Formula  Symmetry  Theory  Result
FeGdTeO6  P-31c, #163  r2SCAN+U  magnitude of the spin contribution to the gadolinium magnetic moment in the presence of SOC 6.85 μB; magnitude of the spin contribution to the iron magnetic moment in the presence of SOC 4.02 μB
CuPtPdMg3Y3  P-6, #174  r²SCAN  real part of the dielectric function at 633 nm -9.4; imaginary permittivity ε″ at 633 nm 18
AcBa2SbO6  C2/m, #12  r2SCAN shifted to the HSE06 gap  RI at 589 nm (vibration direction 23° from a) 1.96; index of refraction at 589 nm for light polarized almost perpendicular to the ac-plane 1.96; refractive index at 14° from [001] at a wavelength of 589 nm 1.98
Sn2In6CuCa2  P4/mmm, #123  r²SCAN  Cu NQCC (absolute value) 1.59 MHz; highest-frequency Cu NQR line 0.796 MHz; EFG tensor eigenvalue Vzz for Sn 18.1 ×10²¹ V/m²; tin electric field gradient (EFG) asymmetry parameter 0.00